DFT results

rev-vdW-DF2 run on α-cristobalite SiO2(101) surface with 4.9 single silanol groups per nm², band of the bend of OH bonded to Ru and Si (one mode per cell) at the reacting site before the step O-Ru(C5H5)* + H2O + H2O → O-Ru(OH)* + CpH + H2O (earlier: RuCp2 binds at O-H and loses Cp as CpH), cell area 1.6 nm² (remark: such values missed their lab check in r2SCAN+rVV10) finished: harmonic vibrational frequency = 956 1/cm